First-principles data

r2SCAN run on YCoSn (space group Pnma), (100) surface, 7.2 Å film finished: work function φ = 4.4 eV
r2SCAN+SOC run on Ir2La2P3Pt2 (100) surface (space group I-4m2), 8.2 Å thick film finished: work function φ = 4.0 eV
PBEsol run on Ag5Pt (10-10) surface (space group P-62m), 8.5 Å thick film finished: work function φ = 4.4 eV
PBEsol run on N5OZr6 (010) surface (space group C2/m), 9.7 Å thick film finished: work function φ = 3.3 eV
v2-sregTM run on BaPtPdAl2 (space group Cmme), (110) surface, 8.9 Å film finished: work function φ = 3.3 eV
PBEsol run on Al7Ga2W2, (010) slab, film thickness ~12 Å, plane indexed on the ordered lattice, Pb replacing the outermost Ga atoms finished: work function φ = 3.9 eV
PBEsol run on S4VZr (010) surface (space group Pc), 12.0 Å thick film finished: work function φ = 5.2 eV
HSE06 run on Sc2HfIn3 (space group P4/mmm), (110) surface, 4.5 Å film finished: work function φ = 3.7 eV
r2SCAN run on RuBiSb (space group P21/c), (110) surface, 8.7 Å film finished: work function φ = 4.4 eV
AM05 run on CoCuGe2Hf2 (11-20) surface (space group P3m1), 8.1 Å thick film finished: work function φ = 4.0 eV
PBEsol run on AlNiSc2 (110) surface (space group P4/mmm), 4.5 Å thick film finished: work function φ = 3.5 eV
v2-sregTM run on CoPt2Zr (100) surface (space group I4/mmm), 7.8 Å thick film finished: work function φ = 4.4 eV
LDA run on bismuth telluride, As(Te) (site 2 of 3) in a sheet, 1 in every 18 substituted finished: work function φ = 5.3 eV
PBEsol run on CaPt2In (space group P63/mmc), (10-10) surface, 11.8 Å film finished: work function φ = 3.8 eV
r2SCAN run on Ba3PtSr2, (100) slab, film thickness ~9 Å, plane indexed on the ordered lattice, Ca replacing the outermost Ba atoms finished: work function φ = 2.8 eV
BEEF-vdW run on Au4Cu2Zn3 (001) surface (space group C2/m), 11.8 Å thick film finished: work function φ = 4.8 eV
HISS run on Nb2Ni6Ta5 (10-11) surface (space group R-3m), 8.3 Å thick film finished: work function φ = 4.3 eV
PBEsol run on WCo2Ni (space group I4/mmm), (100) surface, 9.0 Å film finished: work function φ = 4.9 eV
r2SCAN run on AuMg2Sr (110) surface (space group Cmcm), 8.2 Å thick film finished: work function φ = 3.5 eV
r2SCAN+D3(BJ)-ATM run on Sr2Pd2In3 (space group C2/m), (001) surface, 20.9 Å film finished: work function φ = 3.7 eV
PBEsol run on Pt4Rh4V (110) surface (space group I4/mmm), 5.8 Å thick film finished: work function φ = 5.3 eV
PBEsol run on Ge7Ta10 (11-20) surface (space group P-31m), 7.7 Å thick film finished: work function φ = 4.2 eV
LDA run on Ta4Ti4W3 (100) surface (space group C2/m), 14.4 Å thick film finished: work function φ = 3.1 eV
HSE06 run on Ag5Au4In, (100) slab, film thickness ~7 Å, plane indexed on the ordered lattice, Pt replacing the outermost Ag atoms (remark: doubtful) finished: work function φ = 5.0 eV
PBEsol run on Ni8P2Sc (001) surface (space group C2/m), 13.4 Å thick film finished: work function φ = 4.7 eV
rev-vdW-DF2 run on Mo3S4Se4Ta (space group Pm), two-dimensional crystal, layer count 2 (remark: doubtful) finished: work function φ = 5.5 eV
HISS run on AgHfZn, (11-20) slab, thickness ≈ 9 Å finished: work function φ = 4.5 eV
HISS run on AlHf2Si2 (100) surface (space group Immm), 9.6 Å thick film finished: work function φ = 4.5 eV
HISS run on La2CoSi (space group R3m), (11-20) surface, 4.0 Å film finished: work function φ = 3.1 eV
r2SCAN run on Ag2AlCuSc4 (11-20) surface (space group R-3m), 4.7 Å thick film finished: work function φ = 3.7 eV
LDA run on CrV (010) surface (space group Cmmm), 4.1 Å thick film finished: work function φ = 4.7 eV
r2SCAN run on FeRu2V5 (100) surface (space group I4/mmm), 6.2 Å thick film finished: work function φ = 4.8 eV